{"compound": "Co1 Ge1 La1", "space_group": "Pnma, orthorhombic", "method": "DFT (r2SCAN)", "resistivity × MFP, worst axis [×10⁻¹⁶ Ω m²]": 48.4}
{"compound": "Mn1 O6 Pd1 Te1", "space_group": "P-31c, trigonal", "method": "r²SCAN+U", "volume [A^3/atom]": 12}